Formula & Symmetry & System & Functional & Heat of solution of Zr on Ti's site [eV] & Heat of solution of Zr on Ti's site at saturation [eV] & Change of volume by one atom of Zr on Ti's site [Å³] \\
\hline
Ti8CN7 & Fm-3m & dilute Zr solute & PBEsol & -1.64 & 0.45 & 5.5 \\